PBEsol run on ZrTi₄HfN₆ (P3m1) finished: incompressibility = 284 GPa
HSE06 run on Y₃Zn₂Al (C2/m) finished: calculated band-gap energy = 0.00 eV